{"compound": "amorphous Ga-Zn oxide (Ga:Zn = 1:1)", "system": "36 Ga atoms, defect-free, quenched sample 5", "method": "DFT (r2SCAN)", "remark": "not checked against measurements; a learned potential made the glass", "mean Ga 1s core-level binding-energy shift in the initial-state approximation for the 32 sites bonded to 4 O, with respect to the mean of all Ga sites [eV]": 0.00, "mean Ga 1s core-level binding-energy shift in the initial-state approximation for the 4 sites bonded to 5 O, with respect to the mean of all Ga sites [eV]": 0.01}